Calculated properties

r²SCAN run on sinoite (Si2N2O), vanadium incorporated on the Si sublattice, 1 out of 16 finished: M_tot per cell = 1 μ_B, highest spin magnetic moment among all atomic sites = 0.792 μ_B
GW (G0W0 from r2SCAN) run on BiSbS3 (C2/m), two-dimensional (2D) nanosheet, layer count 1 finished: calculated lowest direct bandgap = 2.583 eV
HSE06 run on SrCuMnGe2 (100) (I-4m2), 8.4-Å-thick slab finished: total magnetic moment per atom = 0.80 Bohr magnetons per atom
PBEsol run on SmNi2Sb2 (100) (P4/nmm), 4.4-Å-thick slab (remark: not the ground state) finished: γ_surf = 0.86 J m⁻²
WC run on YSc2S3 (P-3m1) finished: electronic DOS in a window of about ±0.4 eV centered on the Fermi energy = 0.523 states/eV per atom
BEEF-vdW run on CdGa5Al5O16 (Cm), Ge incorporated on the Ga sublattice (site 3 of 4), 1 out of 5 (remark: doubtful) finished: M_tot per cell = 0.122 μ_B, highest spin magnetic moment among all atomic sites = 0.048 μ_B
PBEsol run on HgZn5Se3Te3 (P3m1), neutral Se vacancy (site 3 of 3), 36-atom host supercell, chemical potentials taken from the elemental phases finished: ΔEf = 1.74 eV
PBEsol run on Cs4HgP2 (R-3m) finished: calculated largest Eg near the Fermi energy = 0.797 eV, calculated energy gap between occupied and unoccupied states = 0.797 eV
GFN1-xTB (tight binding) run on 2H-NbSe2 (P63/mmc), S substituting for Se, 1 in 16 (remark: doubtful: the cells may differ in a second way, such as a distortion that only some of them made, so their differences needn't come from the stated change) finished: electronic DOS in a window of about ±0.4 eV centered on the Fermi energy = 1.116 states/eV per atom
r²SCAN run on Pb4Se3Te (110) (P4/mmm), 12.4-Å-thick slab finished: γ_surf = 0.17 J m⁻²
LDA run on Mg2ZnO3 (P4/mmm), Cd incorporated on the Zn sublattice, 1 out of 8 (remark: doubtful: it includes the strain energy of another functional's geometry) finished: energy of substitution = 1.54 eV
r²SCAN run on PtPd2Te6 (R-3), (11-20) surface, 10.5 Å film finished: workfunction = 5.03 eV